First-principles data

We ran r2SCAN meta-GGA on In₃Al₂N₄As (space group R3m, no. 160) (remark: doubtful) and found that its mean density of states in a window of roughly ±0.2 eV centred on EF is 0.054 states/eV per atom.
We ran rSCAN on MnCoSi₄ (space group P4/mmm, no. 123) (at the lattice parameters of MnOsSi₄) and found that its mean density of states in a window of roughly ±0.2 eV centred on EF is 0.618 states/eV per atom.
We ran r²SCAN+SOC on Mg₂Y₃In (space group P3̄m1, no. 164) and found that its mean density of states in a window of roughly ±0.2 eV centred on EF is 0.814 states/eV per atom.
We ran DFT-LDA on Ca₂AuAl₇ (space group P4mm, no. 99) and found that its mean density of states in a window of roughly ±0.2 eV centred on EF is 0.229 states/eV per atom.
When V₃B₄ (space group Immm, no. 71) (at the lattice parameters of Mo₃B₄) is calculated with MVS, the mean density of states in a window of roughly ±0.2 eV centred on EF is 0.471 states/eV per atom.
We ran r2SCAN meta-GGA on Au₂In (space group Fd3̄m, no. 227) (remark: doubtful) and found that its mean density of states in a window of roughly ±0.2 eV centred on EF is 0.429 states/eV per atom.
When RuRh₄Al₅ (space group P4/mmm, no. 123) (at the lattice parameters of RuCo₄Al₅) is calculated with DFT (PBEsol), the mean density of states in a window of roughly ±0.2 eV centred on EF is 0.203 states/eV per atom.
We ran optB88-vdW on SrGaB₂O₆ (space group R3̄, no. 148) (ε_biax = +0.5% in the (0001) plane) and found that its mean density of states in a window of roughly ±0.2 eV centred on EF is 0.740 states/eV per atom.